DFT results

Formula  Space group  Method  Result
Sn₈Ca₃Ba  R32, rhombohedral  PBEsol  lowest zone-center optical phonon frequency (negative if imaginary) -60.52 cm⁻¹
In2Ga3BAs6  Pmm2  PET-OMat-S (machine-learned potential)  lowest zone-center optical phonon frequency (negative if imaginary) 39.99 cm⁻¹; mean phonon thermal conductivity κph at a temperature of 300 K 8.378 W/mK; orientation-averaged phonon thermal conductivity at 300 K for isotopically pure material 8.445 W/mK
Bi₂SrBaNa₂  P4̄m2, tetragonal  N12  lowest zone-center optical phonon frequency (negative if imaginary) 41.91 cm⁻¹
AlGaS5  I-4  HSE06  lowest zone-center optical phonon frequency (negative if imaginary) -146.8 cm⁻¹